Simulation summary

1. WCoGe [P-62m, no. 189], ferromagnetic (0001) sheets with alternating magnetization: LDA (VWN) DOS near EF (about ±0.4 eV) 1.142 states/eV per atom, max. atomic spin moment ms 0.000 μ_B